DFT results

Compound, Space group, System, Functional, Calculated band gap Eg [eV]
BaMgTl2Cl6, R-3, on the lattice of SrMgTl2Cl6, HSE06 hybrid DFT, 5.13
Na3HF2, P-3m1, -, HSE06 hybrid DFT, 4.81